La$_2$WMoN$_6$ (Pmm2), uniaxial [010] strain of -1.2% / RPBE / density of states within about 0.2 eV of the Fermi energy 0.088 states/eV per atom
B2 AuZn / DFT-PBEsol / density of states within about 0.2 eV of the Fermi energy 0.233 states/eV per atom
NaZnSb (P4/nmm) / PW91 / density of states within about 0.2 eV of the Fermi energy 0.105 states/eV per atom
SnCd$_2$SeTe$_2$ (P$\bar{3}$m1), cell parameters taken from SnGe$_2$SeTe$_2$ / DFT-PBEsol / density of states within about 0.2 eV of the Fermi energy 0.174 states/eV per atom